Crystal & System & Functional & Remark & Result \\
\hline
pristine Al(111) & W atom (in F4W; bonded to 4 F, and to Al of the surface) of the adsorbed product of the step WF5* → WF4* + F* (earlier: WF6 dissociates at its bond to F), at a coverage of 0.91/nm² & r2SCAN+rVV10 & not fully relaxed in its magnetic state; may be in another magnetic state; the product may have lower forms & shortest bond length W-F 1.87 Å; longest bond length W-F 2.08 Å; bond length W-Al (to the surface) 2.47 Å; height above the adsorbate-free surface's top heavy atom 2.1 Å \\
HfO2(-111) (monoclinic, clean surface) & W atom (in F5W; bonded to 5 F, and to 2 O of the surface) of the adsorbed product of the step WF6 → WF5* + F*, at a coverage of 0.76/nm² & r2SCAN+rVV10 & the product may have lower forms & shortest bond length W-F 1.84 Å; longest bond length W-F 2.13 Å; shortest bond length W-O (to the surface) 1.88 Å; longest bond length W-O (to the surface) 2.00 Å; height above the adsorbate-free surface's top heavy atom 1.1 Å \\